We ran r2SCAN on Ni6 Sb1 Zn1 [P-6m2] and found that its spin polarisation of the current, negative for the minority spin is 0.00 %, its lowest plasma frequency of any direction is 2.41 eV, its highest plasma frequency of any direction is 3.51 eV, its resistivity times mean free path is 16.9 10⁻¹⁶ Ω m², its resistivity times mean free path, along the best axis is 10.1 10⁻¹⁶ Ω m² and its resistivity times mean free path, along the worst axis is 25.4 10⁻¹⁶ Ω m². When AgTa3O8 [Ibam] is calculated with r2SCAN, the bulk modulus is 219 GPa.